DFT results

CsCdP3O9 [Pnma], at a temperature of 300 K / r²SCAN / phonon frequency below which 50% of the heat is carried for a grain size of 100 nm: 38 cm-1 / phonon frequency below which 90% of the heat is carried for a grain size of 100 nm: 335 cm-1
FeInGaF6 [C2] / r2SCAN+U and HSE06 / ε_inf: 2.45 / ionic permittivity: 11.3 / refractive index n: 1.57 / birefringence: 0.006 / sub-bandgap reflectance: 0.049 / electronic polarizability: 11.4 Å³ per formula unit
iron trialuminide [P4_2/mnm], at a temperature of 300 K / r²SCAN / frequency at which the normalised accumulated lattice thermal conductivity reaches 50%: 81 cm-1 / frequency at which the normalised accumulated lattice thermal conductivity reaches 90%: 225 cm-1
In3GaN4 [Cm] / r²SCAN / specific heat c at T = 300 K: 0.327 kJ/(kg K)
Nb2AlC MAX phase / r²SCAN / ΔVZP/V_static: 0.50 % of volume / volume V at T = 300 K: 14.67 A^3/atom / density at 300 K: 6.36 g/cm3 / bulk modulus K0 in the static approximation: 184 GPa / inverse compressibility at 0 K: 180 GPa / inverse compressibility at 300 K: 178 GPa [lab value: density = 6.5 g/cm³, bulk modulus = 208 GPa (anvil cell compression)]
Sr4Al6O12Se [I-43m], p-type carriers / r2SCAN with spin–orbit coupling (remark: The holes are so heavy that they may hop rather than move in bands, which the calculation assumes) / Seebeck coefficient (1e+18 cm⁻³ doping, 600 K): 789 μV/K / Seebeck coefficient (1e+19 cm⁻³ doping, 600 K): 591 μV/K / Seebeck coefficient (1e+20 cm⁻³ doping, 600 K): 392 μV/K / Seebeck coefficient (1e+21 cm⁻³ doping, 600 K): 185 μV/K
orthorhombic Y2TiO5, electron carriers / r2SCAN with spin–orbit coupling / Seebeck coefficient (1e+18 cm⁻³ doping, 900 K): -755 μV/K / Seebeck coefficient (1e+19 cm⁻³ doping, 900 K): -557 μV/K / Seebeck coefficient (1e+20 cm⁻³ doping, 900 K): -359 μV/K / Seebeck coefficient (1e+21 cm⁻³ doping, 900 K): -164 μV/K
CuSnF6 [P-1] / HSE / ε_inf: 2.24 / refractive index n: 1.50 / birefringence: 0.032 / sub-bandgap reflectance: 0.039 / electronic polarizability: 7.32 Å³ per formula unit
In3AsSe2S [Pmn2_1] / r2SCAN+rVV10 and r2SCAN / effective e33 along the optimum direction: 0.27 C/m² / maximum longitudinal piezoelectric strain coefficient: 6.7 pC/N / maximum piezoelectric strain constant in shear: 14.9 pC/N / absolute hydrostatic piezoelectric constant dh: 0.7 pC/N / effective g33 along the optimum direction: 70.5 mV m/N / largest electromechanical coupling k_t²: 1.4 %
LiBaSb [P6_3/mmc], at a temperature of 300 K / r2SCAN+rVV10 / phonon frequency below which 50% of the heat is carried for a grain size of 100 nm: 58 cm-1 / phonon frequency below which 90% of the heat is carried for a grain size of 100 nm: 89 cm-1
Cu(NO3)2 [Pmn21] / r²SCAN / energy above the convex hull: 0.0 meV atom⁻¹ / cohesive energy: 3.76 eV atom⁻¹ / density: 2.64 g/cm3
Ba2Sr2Fe4O11 [Cmmm] / r2SCAN+U (remark: may be too low, without LO-TO splitting) / highest phonon frequency ω_max: 613 cm-1
Ba2CaIn2O6 [I4/mmm] / r²SCAN / εs: 22
α-copper pyroarsenate, at a temperature of 300 K / r²SCAN / phonon frequency below which 50% of the heat is carried for a grain size of 100 nm: 70 cm-1 / phonon frequency below which 90% of the heat is carried for a grain size of 100 nm: 270 cm-1
Mn3Co20B6 [Fm-3m], at a temperature of 600 K / r²SCAN / frequency at which the normalised accumulated lattice thermal conductivity reaches 50%: 74 cm-1 / frequency at which the normalised accumulated lattice thermal conductivity reaches 90%: 169 cm-1
ZnBeSe2 [Cm], at a temperature of 300 K / r²SCAN / median free path of the heat carriers: 150 nm / median phonon group velocity (heat-carrying modes): 2.5 km/s / median lifetime of heat-carrying phonons: 51 ps